First-principles data

Q: What does r2SCAN molecular dynamics give for the recoil ejection of S from the surface of initially bare Cu(111), then modified (added S: 9.1 per nm²) (kick along the outward normal to the S atom, which has 3 S-Cu bonds to the surface and is outermost, 0.66 nm² cell at 0 K, one trajectory after a recoil of 6.884 eV)?
A: The rise of the S (at 8.45 fs) is 0.53 Å, the rise of the S (at 18.21 fs) is 1.06 Å, the rise of the S (at 30.67 fs) is 1.58 Å, the rise of the S (at 44.03 fs) is 2.00 Å, the rise of the S (at 68.84 fs) is 2.56 Å and the rise of the S (at 98.54 fs) is 3.03 Å.